crystal; system; theory; remark; d_C–H of the adsorbed species [Å]; length of the C–C bond in the adsorbed state [Å]
CH2CCH2/SiCl-covered δ-Ni2Si(100) (b < a < c, Ni-terminated, 8.6 SiCl/nm²); 1.05 nm² cell; rev-vdW-DF2; the layer has a lower arrangement that the search missed; 1.09; 1.31